Computed values

DFT-PBE run on PtS [P42/mmc], (101) surface, 12.2 Å film finished: ionization potential (IP) = 5.42 eV
DFT-PBEsol run on Zn2SeS(11-20) surface [P3m1], d_slab = 7.8 Å finished: ionization potential (IP) = 5.98 eV